Computed values

low-density non-crystalline InGaZnO4 (mass density 5.24 g/cm³), Zn atom (bonded to 5 O; 3.76 Å from the defect) at an O vacancy with one H 3.1 Å away (charge -1; as H on metal; the missing O was bonded to 1 In, 2 Ga and 1 Zn; the metals nearest to the vacant site are Zn at 1.6 Å, In at 2.0 Å, Ga at 2.3 Å, In at 3.2 Å and Ga at 3.4 Å); LAK on r2SCAN geometries (remark: such values missed their lab check; a learned potential made the glass; it may ionize in a larger cell; metals trap two of the electrons, and in HSE06 such forms are almost never as stable as charge +1); ⁶⁷Zn NMR quadrupolar coupling parameter C_Q -24.3 MHz
clean α-Al2O3(1-102) surface, ordered monolayer of the alcohol C8H18O (R-OH → RO* + H*, R = octyl, H* on a surface anion), 2.74 molecules/nm², 2 per cell; rev-vdW-DF2 (remark: not checked against measurements); SAM formation energy per molecule vs the unfunctionalized surface and gas-phase precursor (negative if exothermic) -2.34 eV; monolayer formation energy per unit area from the uncoated surface and the gas (negative if favourable) -6.4 eV/nm²
amorphous InGaZnO_x (In/Ga/Zn molar ratio 3/1/1), O atom (bonded to 1 In and 2 Ga; 3.95 Å from the defect) at an O vacancy holding two H (charge +2; as one H on metal and a hydroxyl; the missing O was bonded to 1 In and 2 Ga; nearest metals Ga at 1.9 Å, Ga at 2.2 Å, In at 2.8 Å, In at 3.4 Å and In at 3.5 Å); DFT-r2SCAN (remark: not checked against measurements; a learned potential made the glass; without the cell's charged background, about 0.2 eV higher per unit of positive charge; with the core hole its sign may differ); ΔEB(O 1s, initial state) with respect to the pristine-film O average -0.38 eV; initial-state O 1s core-level binding energy shift relative to the same atom in the defect-free structure 0.17 eV
atomic hydrogen on the nickel/silicon-terminated NiSi(111) surface precovered with iodine at 5.2 atoms/nm², 1.16 nm² surface supercell; rev-vdW-DF2; nearest surface Si distance from adsorbate H 1.50 Å